Simulation summary

amorphous SiO2 surface bearing 4.1 OH per square nanometre, etch step (*O)3SiF + H2O(g) → (*O)2SiF(OH) + *OH (H2O breaking the Si-O back bond), Si site, starting bonds (Å): F 1.59, O 1.60, O 1.63, O 1.63, cell 1.45 nm²
functional: r2SCAN+rVV10
remark: one patch of a glass that a learned potential made; one site of one small amorphous model; the reference surface relaxed to a lower form; the surface is metastable, as it has a lower form
Si-O separation at the saddle point (bond formed in the reaction): 1.79 Å
O-H separation at the saddle point (bond formed in the reaction): 1.47 Å
oxygen-hydrogen distance in the transition-state geometry, for the bond that breaks: 1.05 Å
silicon-oxygen distance in the transition-state geometry, for the bond that breaks: 2.16 Å
ν_imag of the transition state (lower bound): 330 cm-1

Si(110) with a monolayer of H (one on each outermost Si atom), etch step (*Si)(*SiH)2SiH + MeOH(g) → (*Si)(*SiH)2Si(OCH3) + H2(g) (MeOH replacing H), 1.25 nm² supercell
functional: r2SCAN+rVV10
Si-O distance at the transition state (a bond that the reaction forms): 1.88 Å
H-H distance at the transition state (a bond that the reaction forms): 1.11 Å
oxygen–hydrogen separation in the transition state for the bond that breaks: 1.14 Å
silicon–hydrogen separation in the transition state for the bond that breaks: 1.76 Å
transition-state imaginary frequency ν‡ (lower limit): 1155 cm-1